Compound & Space group & Functional & Remark & Enthalpy of formation [eV per atom] \\
\hline
TiPtRu2 & P21/m & PET-OMat-S (machine-learned potential) & - & -0.46 \\
monoclinic Co₁₀FeCu & Cm, No. 8 & DFT (PBEsol) & - & 0.05 \\
YTi2Ir2 & I4/mmm & GAM & doubtful: it includes the strain energy of another functional's geometry & -0.32 \\
PbSn2Se3 & Immm & hybrid DFT (HSE06) & - & -0.46 \\